DFT results

Ca4AsSeSCl (space group I-4m2, No. 119) by LDA -> bulk modulus 53 GPa
SrGa3 (space group R-3m, No. 166) by HSE06 -> calculated band gap 0.00 eV
Hf2TaCN2 (space group I4mm, No. 107) by PBEsol -> resistivity times mean free path, ρλ (along c) 22.16 10⁻¹⁶ Ω m²
Lu2ScBiO6 (space group R3, No. 146) by r²SCAN+rVV10 -> mean electron effective mass 1.97 m_e
W2PtIr (space group Amm2, No. 38) by r²SCAN+SOC -> density of states within about 0.2 eV of the Fermi level 0.708 states/eV per atom
Ti3VNiZn (space group Imm2, No. 44) by HSE06 (remark: doubtful: it relaxed to a cell whose proportions differ from the given one's by over 8%) -> volume 14.7 Å³/atom
Sn2Ge2SSe3 (space group R3m, No. 160) by MACE-MPA-0 (machine-learned potential) -> lowest optical phonon at the zone centre (negative if imaginary) 40.99 cm⁻¹
LiTlCl2 (space group Cmcm, No. 63), +3% isotropic strain within the (010) plane by sX-LDA -> calculated band gap 3.92 eV
Al3P2As (space group P3m1), +0.75% biaxial strain in the (0001) plane by HSE06 -> calculated smallest direct gap 3.174 eV
TiSiC2 (space group P3m1, No. 156), P = 6 GPa by HSE06 -> lattice constant a 3.209 Å, lattice constant c 5.015 Å, density 3.712 g/cm³, mean distance to the nearest neighbour 1.894 Å, shortest distance from C to its first shell of neighbours 1.859 Å, longest distance from C to its first shell of neighbours 2.080 Å
ScAuAg2 (space group P4mm, No. 99) by r2SCAN -> density of states within about 0.2 eV of the Fermi level 0.416 states/eV per atom, mean Fermi velocity 5.920 10⁵ m/s, Drude plasma energy (mean over directions) 5.093 eV, Drude plasma energy (in the basal plane) 4.611 eV, Drude plasma energy (along c) 5.940 eV, resistivity times mean free path, ρλ (mean over directions) 13.03 10⁻¹⁶ Ω m²
FeCoNi2 (space group P4/mmm, No. 123), ε_biax = +2% in the (001) plane, all other strains zero by PBEsol -> lowest optical phonon at the zone centre (negative if imaginary) 189.0 cm⁻¹
BaCrF6 (space group R-3m, No. 166), +0.5% isotropic strain within the (0001) plane by r2SCAN (remark: doubtful: the run may have ended in a false, metastable or unconverged electronic or spin state) -> density of states within about 0.2 eV of the Fermi level 0.638 states/eV per atom, spin polarisation near the Fermi level 100 %
Ra2MgF6 (space group I4/mmm) by PBEsol -> formation energy -3.70 eV/atom
Cd2MgZn3Se6 (space group P1, No. 1) by r²SCAN+D3(BJ) -> formation energy -0.89 eV/atom
AgAuSn8 (space group C222, No. 21), ε_biax = +2% in the (100) plane, all other strains zero by r2SCAN -> calculated band gap 0.00 eV